Simulation summary

According to GGA-PBEsol, the (10-10) Al$_3$IrMg$_2$ surface [P6$_3$/mmc] (4.5 Å thin film) has a surface energy of 1.1 J/m².